First-principles data

rhombohedral NaInSe2 (R-3m) / r2SCAN+rVV10 / bulk modulus B0: 46 GPa